Simulation summary

At the PBEsol ΔSCF on HSE06 geometries level, an added C atom (bonded to 1 N at 1.56 Å and 3 C at 1.63 to 1.71 Å; 2.3 Å into the 4H-SiC from the interface) at C on Si's site (charge 0; 2.3 Å into the 4H-SiC from the interface) in a stack of (11-20) 4H-SiC with a nitrided SiO2 dielectric (remark: atoms' shifts narrowly missed their lab check; one small model of the interface) shows a C 1s core-level shift (CLS) referenced to the average binding energy inside the 4H-SiC with the defect absent of 4.04 eV, a ΔE_init(C 1s) relative to the mean binding energy inside defect-free 4H-SiC of 3.95 eV and a total minus initial-state C 1s core-level shift, both referenced to the mean line inside defect-free 4H-SiC of 0.09 eV. At the r2SCAN on r2SCAN+rVV10 geometries level, the 6-cation-layer rutile (P42/mnm) GeO2(110) slab in vacuum (2×1 in-plane supercell, bare slab, 2 Y replacing Ge plus 1 O vacancy in a 36 Å² cell, dopants in the film's middle layers) (remark: not checked against measurements) shows a solution energy (taking up bixbyite Y2O3 and giving off rutile GeO2) of 1.251 eV per Y and a size of the change in the vacuum-level discontinuity caused by doping of 0.45 eV. At the r2SCAN+rVV10 level, a surface Co atom (bonded to 9 Co, and to C of the adsorbate; 0.1 Å above the adsorbate-free surface's top heavy atom; one of 3 alike) beside reacted CF2 (split into CF (on Co) and F (on Co)) on bare Co(0001) (coverage 1.19 per nm²) (remark: other products may be lower) shows a smallest bonded Co–Co distance of 2.42 angstrom, a maximum Co–Co bond length of 2.49 angstrom and a r(Co_surf–C_ads) of 1.88 angstrom. According to rev-vdW-DF2, the Zn_Sc defect in the topmost plane of the Sc-terminated (010) surface of ScSi (c shortest, b longest axis (c < a < b)) (remark: this method missed its lab check on pure metals) has a formation energy of substitutional Zn on the Sc site (referenced to the elemental solids) of 1.97 eV and an energy change on moving the impurity to this site from an equivalent site 4.8 Å below the surface of -0.70 eV. At the LDA level, wurtzite ZnO with Cd on 8.33% of the cation sites ((0001) film at +2% biaxial strain, one quasi-random Zn44Cd4O48 cell) (remark: not checked against measurements) shows a v_L along c at constant D of 5.95 km/s. At the HSE06 level, C on Al's site next to Zn on Al's site in alpha-Al2O3 (space group R-3c) (charge +3, spin 3/2, about C3 symmetry, nucleus: O with 4 Al at 1.83 to 2.04 Å, 2.72 Å from the atom with the most spin, mean of 3 alike) (remark: a state with opposed spins is lower; the ground state is unsure) shows a smallest-magnitude principal value of the ¹⁷O hyperfine tensor of 0.00 MHz, an intermediate-magnitude principal value of the ¹⁷O hyperfine tensor of 0.66 MHz, an oxygen-17 hyperfine interaction tensor eigenvalue farthest from zero of -4.07 MHz and a core-polarisation term of the isotropic ¹⁷O HFCC of 1.29 MHz. At the PBEsol ΔSCF on r2SCAN+rVV10 geometries level, an O atom (in HO2; bonded to O, and to S of the surface) of reacted O3 (split into HO2 (with H from the slab, on S) and HOS (with SH from the slab, on Zn)) on cubic (zinc-blende) ZnS(110) with a 1:1 H2S:top-layer Zn ratio, one third of the H2S split to SH + H (at a coverage of 0.82/nm²) (remark: its lab check passed, but had no case like this; the surface is metastable, as it has a lower form; other products may be lower; less sure, as electrons probably drifted into a level that the hole pulls down) shows a BE(O 1s) relative to E_vac of the surface prior to adsorption (single-line experimental calibration) of 539.36 eV. According to rev-vdW-DF2, the reaction RuCp2(g) → Ru(s) + 5 C2H2(g) (remark: this method missed its lab check, putting depositions too far uphill) has a ΔE_el for the reaction of 10.57 eV, a free energy change of the reaction at 200 °C, 1 bar of each gas of 6.75 eV, a free energy change of the reaction at 300 °C, 1 bar of each gas of 6.04 eV and a free energy change of the reaction at 400 °C, 1 bar of each gas of 5.32 eV. At the transition-state theory on PBEsol level, the Mg monomer at an A step (square microfacet) on Hf(0001) (remark: the same calculation in r2SCAN+rVV10 missed its lab check on barriers; the prefactor is assumed, and may be tenfold off) shows a per-path rate constant for interlayer exchange down the step at 25 °C of 2.1e-06 s⁻¹, a per-path rate constant for interlayer exchange down the step at 100 °C of 0.0091 s⁻¹, a per-path rate constant for interlayer exchange down the step at 250 °C of 130 s⁻¹ and a per-path rate constant for interlayer exchange down the step at 400 °C of 26000 s⁻¹. At the PBEsol on rescaled r2SCAN geometries level, a free-standing 1.19 nm thick (111) film of Ag (space group Fm-3m) (5 atomic layers, with 6.9 Cl atoms/nm² adsorbed in an ordered layer on the top face, 300 K, current along [1-21]) (remark: not checked against measurements; the adsorbed atoms are so close that they probably repel and overlap) shows a ballistic conductance per unit width for a Fermi level shift of -0.2 eV of 12.4 G₀/nm, a ballistic conductance per unit width for a Fermi level shift of -0.1 eV of 11.9 G₀/nm, a ballistic conductance per unit width for a Fermi level shift of +0.1 eV of 10.9 G₀/nm and a ballistic conductance per unit width for a Fermi level shift of +0.2 eV of 10.7 G₀/nm. According to optB88-vdW//rev-vdW-DF2, the bond scission of adsorbed Mo(PF3)3 that gives Mo(PF3)2* and PF3* on the Si-terminated (110) surface of Mo5Si3 (remark: this method puts whole depositions too far uphill) has a reaction energy with each species adsorbed separately of 0.17 eV. At the RPBE//rev-vdW-DF2 level, the reaction H2* + I* → HI* + H* on Al/Cu-terminated η2-CuAl(001) (axes b < c < a) shows an activation energy E_a (reference: reactants adsorbed separately) of 1.47 eV. According to HISS + one-dimensional multiphonon theory with HSE06 coupling, arsenic replacing silicon next to the hydrogen interstitial in 4H-SiC (space group P63mc, no. 186) (Si(h) site, total magnetization 0 μ_B (q = +2) and 1 μ_B (q = +1), metastable structure at q = +1) (remark: one charge is never the lowest (negative U); the pair isn't bound at some charges; one vibration describes it poorly; from an extrapolated curve; near or past the s-wave limit, so it only shows fast capture; such values missed their lab check badly, and real capture can be far faster) has an electron capture cross section by direct multiphonon emission at 300 K for the defect in charge state +2 of 9.8e-14 cm². At the RPBE level, Al3Sc (space group Pm-3m, no. 221) (L1₂ structure, superimposed hydrostatic pressure of 4 GPa, [100] tension, other stresses relaxed, stress and strain relative to the pressurized cell) (remark: past the first instability in r2SCAN) shows a true stress at 30% tensile strain of 19.9 GPa, a true stress at 32.5% tensile strain of 19.8 GPa, a true stress at 35% tensile strain of 19.7 GPa, a true stress at 37.5% tensile strain of 19.7 GPa, a true stress at 40% tensile strain of 19.6 GPa and a true stress at 42.5% tensile strain of 19.6 GPa. At the r2SCAN level, an O atom (bonded to 4 Zn; 2.67 Å from the defect) at an O vacancy (charge +2; the missing O was bonded to 4 Zn; nearest metals Zn at 1.9 Å, Zn at 1.9 Å, Zn at 2.1 Å, Zn at 2.3 Å and Zn at 3.4 Å) in amorphous In-Zn oxide (In:Zn = 1:5) (remark: such values missed their lab check; a learned potential made the glass; includes a lasting rearrangement of the glass; the sign means little, as η is near 1) shows an oxygen-17 quadrupolar coupling C_Q of 3.57 MHz and a η_Q of 0.95. According to B3LYP-D4/C-PCM, the aqueous cleavage of the Si-O bond of Si(CH=CH2)(CH3)2-OSiH3 (a cluster model of a silylated oxide or low-k film) by water (helped by H3PO4) (3 further explicit waters, etchant at 1 mol/L, associative path) (remark: this method missed its lab check) has an increase in Gibbs energy at 25 °C across the pair of points setting the barrier in ωB97M-V of 104.3 kJ mol⁻¹. According to ωB97X-D3(BJ), the transition state for formation of VO(SiCl3)Cl2 and SiCl4 from VOCl3 and Si2Cl6 by homogeneous vapor-phase silylation (via the spin-singlet route) has a r(V–Cl) for the bond being broken of 2.42 angstrom, a MBO(V–Cl) for the breaking bond of 0.62, a r_Si–Si (bond being broken) of 2.73 angstrom, a Mayer bond-order index for the dissociating Si-Si bond of 0.38, a r(V–Si) for the bond being formed of 2.77 angstrom and a Mayer bond order of the incipient V···Si bond of 0.45. According to r2SCAN+rVV10, a 4-atom Pd cluster on TiN(111), with a full layer of O in the places of the next N (lowest heaped or upright form) (remark: an idealized termination) has a shortest Pd-Pd bond length in the cluster of 2.53 angstrom, a distance to the nearest surface O atom of 2.17 angstrom, a sum of the Bader charges of the cluster atoms of 0.75 e, a μ_spin(cluster), Hirshfeld of 2.6 μB and a cluster–support adhesion energy, E_adh (gas-phase cluster fixed in the adsorbed geometry as reference, positive for binding) of 2.71 eV. According to r2SCAN, boron replacing indium next to the hydrogen interstitial in zincblende InP (q = -1) has an average partial charge from Bader analysis of 3 phosphorus atoms 2.1 Å away from the defect center of -0.73 e, an average partial charge from Bader analysis of 3 indium atoms 3.3 Å away from the defect center of 0.82 e, a Q_P (Bader, single atom at r = 3.4 Å from the defect centre) of -0.73 e, an average partial charge from Bader analysis of 3 phosphorus atoms 3.9 Å away from the defect center of -0.82 e, an average partial charge from Bader analysis of 4 indium atoms 4.2 Å away from the defect center of 0.82 e and an average partial charge from Bader analysis of 3 indium atoms 5.1 Å away from the defect center of 0.80 e. According to r2SCAN on HSE06 geometries, magnesium replacing hafnium next to strontium replacing hafnium in ordered Hf0.5Zr0.5O2 (space group Pc, no. 7) (polar orthorhombic phase, Hf and Zr in alternate (001) planes, charge -1, spin 1/2, about C1 symmetry, nucleus: O with 1 Hf at 2.09 Å, 2 Zr at 2.10 to 2.20 Å and 1 Mg at 2.31 Å, 2.85 Å from the atom with the most spin) (remark: this charge is never the stable one) has an oxygen-17 quadrupole coupling constant (QCC) of -1.24 MHz and a net spin within the atom's Voronoi cell of 0.020 electrons. At the r2SCAN level, an O atom (bonded to 2 Ga and 1 Zn; 2.66 Å from the defect) at an O vacancy holding one H (charge -1; as H on metal; the missing O was bonded to 3 In and 1 Ga; nearest metals Ga at 1.8 Å, In at 2.2 Å, In at 2.4 Å, In at 2.5 Å and Ga at 3.4 Å) in amorphous mixed oxide of indium, gallium and zinc in the atomic proportions 2:1:2 (remark: such values missed their lab check; a learned potential made the glass; it may ionize in a larger cell; metals trap two of the electrons, and in HSE06 such forms are almost never as stable as charge +1) shows an oxygen-17 quadrupolar coupling C_Q of 4.58 MHz and a η_Q of 0.36. According to r2SCAN on r2SCAN+rVV10 geometries, one H2 molecule in GeO2 in non-crystalline form (remark: not checked against measurements; a learned potential made the glass; in some cells one of the path's saddles is unconfirmed, so the barrier may be too low, or the top is approximate, as no saddle converged) has an energy barrier for permeation from the gas phase to the highest saddle point on the most favourable path through the glass, median across 5 simulation cells of 0.31 eV and a median E_a for diffusion (highest transition state on the easiest route through the glass vs. the most stable site, n = 5 cells) of 0.36 eV. At the HSE06 level, a substitutional chlorine impurity (Cl_O) in an amorphous oxide of In and Zn in the atomic ratio 5:1 (remark: a learned potential made the glass; not checked against measurements; the sites that gave a value needn't be typical; some of the neutral vacancies are shallow in r2SCAN, and may ionise in a larger cell) shows a standard deviation over sites of the Fermi level, counted upwards from the conduction band minimum, at which the ion takes two electrons and parts into a neutral O vacancy and a distant ion (charge +1) of 0.51 eV. According to r2SCAN on r2SCAN+rVV10 geometries, a C atom (in a molecule with no bond to the surface; bonded to O and Mo; one of 6 alike) of intact adsorbed Mo(CO)6 on amorphous HfO2 with 6.7 OH groups/nm² (at a coverage of 0.84/nm²) (remark: one small patch, and a learned potential made the glass) has a ground-state Bader charge of C of 0.91 e and a range (max − min) of C 1s shifts over like atoms in the initial-state approximation of 0.21 eV. At the r2SCAN+rVV10 level, the etch step F2(g) → F (on a further Si) + F (on the site's neighbour Si), with none of the surface's bonds parted (the first reaction of F2 near the Si-Si back bond of (*Si)2(*SiH)SiH; doped with P; P in place of a subsurface Si, two bonds from the site) on H/Si(100)-(2×1) with H-Si-Si-H dimers (1.18 nm² supercell) (remark: a state is metallic, and so sensitive to the k-mesh; its k-points omit Γ, so the gap may be too wide) shows a calculated thin-slab bandgap (before the etch step, surface states included) of 0.00 eV. At the r2SCAN level, carbon replacing boron in c-BN (total magnetization (μB): 0 for q = +1, 1 for q = 0) (remark: one charge is never the lowest (negative U); from an extrapolated curve; such barriers missed their lab check, and real ones can be far lower) shows a classical barrier for electron capture at charge state +1 (configuration-coordinate diagram) of 0.32 eV, a Marcus electron-capture barrier, q = +1 of 0.26 eV and a Marcus barrier for valence-band hole capture by the 0 charge state of 0.98 eV. At the LAK on r2SCAN geometries level, an O atom (bonded to 3 Ga; 3.11 Å from the defect) at an O vacancy (charge 0; the missing O was bonded to 3 Ga; nearest metals Ga at 1.4 Å, Ga at 1.7 Å, Ga at 2.8 Å, Ga at 3.1 Å and Ga at 3.3 Å) in amorphous In-Ga oxide (In:Ga = 1:5) (remark: such values missed their lab check; a learned potential made the glass; includes a lasting rearrangement of the glass) shows an oxygen-17 quadrupolar coupling C_Q of 5.34 MHz. According to HSE06 ΔSCF on r2SCAN+rVV10 geometries, a C atom (in C8H17CoN2; bonded to 3 H and C; C-C 1.52 Å; one of 4 alike) of the adsorbed product of the step O-H* + Co(iPr-amd)2 → O-Co(iPr-amd)* + HiPr-amd (iPr-amd = N,N'-diisopropylacetamidinato) on α-cristobalite SiO2(101) with 4.9 single silanols per nm² (coverage 0.61 per nm²) (remark: not checked against measurements; the product may have lower forms) has a C 1s CLS relative to C coordinated to 4 H in an isolated CH4 molecule of -0.75 eV. At the r2SCAN+rVV10 on rev-vdW-DF2 geometries level, an ordered monolayer of the amine C8H19N (R-NH2 → RNH2*, R = octyl) on bare Cu(110) (3.72 molecules per nm², 1 per cell) (remark: not checked against measurements) shows a bare-surface work function Φ_0 of 4.55 eV. According to r2SCAN, InP (space group F-43m) doped with 6.1×10²⁰ cm⁻³ N occupying 3.12% of the P sublattice (periodically arranged neutral impurities, cell dimensions from r2SCAN+rVV10 for the undoped crystal, no spin-orbit interaction) (remark: not checked against measurements) has a zone-folding-corrected conduction-band group velocity relative to the undoped band's, at the Fermi level that one electron per dopant would give of 0.96, a Bloch character of the unfolded conduction band at the filling level for one electron per dopant atom of 91 %, a relative N weight in conduction-band states at the one-electron-per-dopant filling level of 1.6 % and a percentage contribution of the replaced atom to the undoped conduction band, at the level it would fill to if each dopant gave one electron of 1.1 %. According to optB88-vdW//rev-vdW-DF2, F adatom on Al/Rh-terminated RhAl(110) with 6.9 Al(CH3) per nm² preadsorbed (1.01 nm² surface supercell) (remark: the same calculation in rev-vdW-DF2 missed its lab check on clean surfaces; the surface itself rearranges; the layer rearranges into a higher form than its reference, and a lower one may exist) has a ΔE_ads (negative for stable adsorption) of -4.67 eV and an E_ads − E_ads(clean surface), positive if weaker of 0.09 eV. According to PBEsol on HSE06 geometries, N on O's site next to a vacancy of Mg in MgO (space group Fm-3m) (charge -1, spin 1, about C2v symmetry) has an integrated spin density summed over all Mg sites of 0.07 electrons, an integrated spin density summed over all N sites of 1.44 electrons and an integrated spin density summed over all O sites of 0.49 electrons.